Simulation summary

Crystal & Symmetry & Method & Volume [Å³ per atom] \\
\hline
AlRu$_2$Ti$_3$ & P4/mmm & PBEsol & 14.6 \\